Calculated properties

[r²SCAN with HSE06's shift] amorphous Zn43Ge30W20In7 oxide (remark: a learned potential made the glass): calculated Tauc gap = 4.10 eV, refractive index at 633 nm = 1.918
[r²SCAN with HSE06's shift] a-Ge20Sb7Te23S50 (remark: a learned potential made the glass): refractive index at 1550 nm = 2.610
[r²SCAN] a-Ge40Te10Se5S45 (remark: a learned potential made the glass): static dielectric constant = 12.3
[r²SCAN with HSE06's shift] amorphous Si21Te79 (remark: a learned potential made the glass): refractive index at 1550 nm = 3.584
[r²SCAN+rVV10] a-(TiO2)0.936(Bi2O3)0.064 (remark: a learned potential made the glass): density = 4.675 g/cm³, Young's modulus = 105 GPa, mean coordination of the cations = 5.77, mean bond length = 2.005 Å, formation energy = -3.10 eV/atom
[r²SCAN with HSE06's shift] a-Si24C23N11H42 (at.%, density 2.406 g/cm³) (remark: a learned potential made the glass; this method failed a lab check: refractive index): refractive index at 633 nm = 2.220
[r²SCAN] amorphous Hf58Zr36Si6 oxide (remark: a learned potential made the glass): static dielectric constant = 20.2
[r²SCAN+rVV10] a-(HfO2)0.53(TiO2)0.47 (remark: a learned potential made the glass): density = 7.041 g/cm³, Young's modulus = 142 GPa, mean coordination of the cations = 6.14, mean bond length = 2.037 Å, formation energy = -3.53 eV/atom
[HSE06] a-Ga14Ge40S46 (remark: a learned potential made the glass): calculated gap without tail states = 2.11 eV
[a learned potential] a-Ga10As40Se50 (at.%): density = 4.427 g/cm³, number density = 34.88 atoms/nm³, mean coordination = 2.666
[r²SCAN with HSE06's shift] a-As5Se10S85 (remark: a learned potential made the glass): refractive index at 1550 nm = 2.129
[r²SCAN+rVV10] amorphous Si95B5 oxynitride with 62% N (remark: a learned potential made the glass): density = 2.781 g/cm³, Young's modulus = 181 GPa, mean coordination of the cations = 3.95, mean bond length = 1.695 Å, formation energy = -1.68 eV/atom
[r²SCAN with HSE06's shift] amorphous Ga43In31Zn26 oxide (remark: a learned potential made the glass): refractive index at 633 nm = 2.001
[r²SCAN with HSE06's shift] amorphous Ge31Te49Se20 (remark: a learned potential made the glass; this method failed a lab check: Tauc gap, between like materials): calculated Tauc gap = 0.742 eV
[r²SCAN] a-Si0.66Al0.34O0.915N0.61 (remark: a learned potential made the glass): static dielectric constant = 7.16
[r²SCAN+rVV10] a-B0.56La0.37Si0.07O0.934N0.4 (remark: a learned potential made the glass): density = 4.383 g/cm³, Young's modulus = 68.4 GPa, mean coordination of the cations = 4.72, mean bond length = 2.110 Å, formation energy = -2.54 eV/atom
[r²SCAN] a-(La2O3)0.667(TiO2)0.333 (remark: a learned potential made the glass): static dielectric constant = 24.5
[r²SCAN with HSE06's shift] a-B50N50 (at.%, density 2.370 g/cm³) (remark: a learned potential made the glass; this method failed a lab check: refractive index): refractive index at 633 nm = 2.045
[r²SCAN+rVV10] a-Sb24Te26S50 (remark: a learned potential made the glass): density = 4.449 g/cm³, Young's modulus = 20.9 GPa, mean bond length = 2.537 Å, formation energy = -0.0631 eV/atom
[r²SCAN+rVV10] amorphous Si61Al39 oxynitride with 30% N (remark: a learned potential made the glass): density = 2.789 g/cm³, Young's modulus = 136 GPa, mean coordination of the cations = 4.14, mean bond length = 1.738 Å, formation energy = -2.40 eV/atom
[r²SCAN] Fe46Ni30P24 metallic glass (remark: a learned potential made the glass): density = 7.333 g/cm³, mean coordination = 11.8, mean bond length = 2.518 Å, formation energy = -0.202 eV/atom
[r²SCAN with HSE06's shift] a-As20Sb41Te27S12 (remark: a learned potential made the glass): refractive index at 1550 nm = 4.975
[r²SCAN with HSE06's shift] amorphous Si38.9O27.5N33.6 (remark: a learned potential made the glass): calculated Tauc gap = 4.80 eV, refractive index at 633 nm = 1.821
[r²SCAN with HSE06's shift] a-Ge30As33Te37 (remark: a learned potential made the glass): refractive index at 1550 nm = 4.483
[r²SCAN+rVV10] amorphous Ta78Si22 oxide (remark: a learned potential made the glass): density = 6.436 g/cm³, Young's modulus = 86.2 GPa, mean coordination of the cations = 5.21, mean bond length = 1.890 Å, formation energy = -3.00 eV/atom
[r²SCAN with HSE06's shift] amorphous Ta35Ti26Bi22La17 oxide (remark: a learned potential made the glass): calculated Tauc gap = 3.99 eV, refractive index at 633 nm = 2.264
[r²SCAN+rVV10] a-(ZnO)0.62(WO3)0.2(GeO2)0.18 (remark: a learned potential made the glass): density = 5.846 g/cm³, Young's modulus = 70.9 GPa, mean coordination of the cations = 4.52, mean bond length = 1.918 Å, formation energy = -1.84 eV/atom
[r²SCAN] amorphous Fe42B29Co29 (remark: a learned potential made the glass): density = 7.542 g/cm³, mean coordination = 12.0, mean bond length = 2.393 Å, formation energy = -0.0285 eV/atom
[r²SCAN+rVV10] a-Si0.69Mg0.31O0.676N0.676 (remark: a learned potential made the glass): density = 2.840 g/cm³, Young's modulus = 154 GPa, mean coordination of the cations = 4.25, mean bond length = 1.834 Å, formation energy = -2.00 eV/atom
[r²SCAN+rVV10] a-Si10C84H6 (at.%, density 2.909 g/cm³) (remark: a learned potential made the glass): Young's modulus = 438 GPa, mean coordination = 3.64, mean bond length = 1.606 Å, formation energy = 0.564 eV/atom, pressure = 9.4 GPa
[r²SCAN] amorphous Co76B24 (remark: a learned potential made the glass): density = 8.295 g/cm³, mean coordination = 12.2, mean bond length = 2.382 Å, formation energy = 0.0155 eV/atom
[r²SCAN with HSE06's shift] a-Ge14Sb19Te20S47 (remark: a learned potential made the glass): refractive index at 1550 nm = 2.852